Compound & Symmetry & Case & Functional & Result \\
\hline
AgCuCdSiSe4 & I-4 & Ag vacancy, in the growth that favours it most & r2SCAN with HSE06 band edges & defect formation energy of the 0 charge state for E$_F$ at the valence band edge 0.88 eV; defect formation energy of the -1 charge state for E$_F$ at the valence band edge 0.96 eV \\
silicon & - & Na$_\text{i}$ diffusion, q=+1 & RPA+ on HSE06's orbitals & ΔE$_m$ for three-dimensional migration 1.19 eV \\
hexagonal BaNb$_{10}$SiO$_{19}$(0001) slab & P6$_3$, no. 173 & terminated by half a layer of Ba over 3 O & r2SCAN & avg. surface energy γ$_s$ 1.38 J/m^2; occupied surface-state energy relative to the VBM 0.19 eV; unoccupied surface-state position below the conduction band edge 0.18 eV; isotropic part of the mean tensile surface stress -0.1 N/m \\
TiNbSn & Cmcm & (001) surface, ending in TiNbSn over TiNbSn & r2SCAN & Ti magnetic moment (topmost sites, within atomic spheres) 0.86 μ_B \\